Simulation summary

HSE12 run on In3Zr5 (110) surface in Fmmm, orthorhombic, 12.7 Å film finished: DOS near EF (about ±0.2 eV) = 0.714 states/eV per atom
HSE06 run on TaCsP2O8 in C2/m, monoclinic, substitutional germanium on the phosphorus site (Ge_{P}), 1 in 6 finished: lattice parameter along the a axis = 8.971 angstrom, unit-cell edge length b = 5.297 angstrom, c-axis length = 8.913 angstrom, mean dopant-site bond length (CN = 4) = 1.736 angstrom, change in average atomic volume = 0.992 %
SevenNet-l3i5 (machine-learned potential) run on Pb4MgSe5 in C2/m, monoclinic finished: formation energy = -0.7 eV/atom
r2SCAN run on Sc8CAs3S3 in R-3m finished: lattice parameter along the a axis = 7.424 angstrom, c-axis length = 18.42 angstrom
GAM run on AuYSrSe3 (010) surface in P2_1/m, monoclinic, 6.1 Å film finished: IP = 4.4 eV
MACE-MPA-0 (machine-learned potential) run on Al4Pd3PtCa2 in P-4m2, tetragonal, neutral carbon at an interstitial site (C_{i}), 30-atom cell, from the pure elements finished: E_f = 2.3 eV
N12 run on delafossite CuSmO2 (11-20) surface, 3.6 Å film finished: E_surf = 0.6 J/m^2
r2SCAN run on SnGe6 in Imm2, As substituting for Ge (site 2 of 7), 1 in 24 finished: substitution energy = 0.6 eV
LDA run on ScHfAg in Pnma, (001) surface, 6.0 Å film (remark: doubtful: it includes the strain energy of another functional's geometry) finished: E_surf = 2.5 J/m^2
r²SCAN+rVV10 run on Hg2Cd4Se3Te3 in P3m1, trigonal, substitutional gold on the mercury site (Au_{Hg}) (next to 1 Se and 3 Te), 1 in 6 (remark: doubtful: it includes the strain energy of another functional's geometry) finished: substitution energy = 0.7 eV
HLE17 run on InSbSe3 in P3m1, trigonal, freestanding sheet, 3 layers (remark: doubtful) finished: IP = 5.9 eV
LAK run on GaAlBaO4 in P6_3, hexagonal (remark: doubtful: it includes the strain energy of another functional's geometry) finished: E_mix (ref. BaAl2O4 and BaGa2O4, both P6322) = 2.421 meV atom⁻¹